At the HISS level, N on O's site in amorphous In-Zn oxide (In:Zn = 1:2) (remark: a learned potential made the glass; not checked against measurements, and a related check on crystals missed; a single hole may be bound too weakly) shows a standard deviation over sites of the effective correlation energy U of 0.79 eV.